Simulation summary

PBEsol on r2SCAN geometries run on chlorine-modified silicon (100) (starting surface: clean, p(2×2) asymmetric dimers, amount added: 10.2 atoms/nm²), recoil ejection of Cl from the surface, kick along the outward normal to the Cl atom, which has 1 Cl-Si bond to the surface and is outermost, 1.18 nm² cell at 0 K (remark: the same calculation in r2SCAN missed its lab check on differences between elements' cohesive energies) finished: unrelaxed removal energy of neutral Cl (all atoms fixed) = 4.58 eV
PBEsol run on substitutional Ru on a Si site at the C54 TiSi₂(001)/bcc Ta(110) coincidence interface, one solute atom per 1.18 nm², matched at 6:15 surface cells, rotated by 10.7°, Ta strained by 1.6% and 0.2%, with a the shortest axis and c the longest (remark: not checked against measurements; an idealized interface, with no sites tried inside the Ta) finished: segregation energy at the most stable site, relative to a substitutional site in bulk TiSi₂ (negative = favorable segregation) = -2.35 eV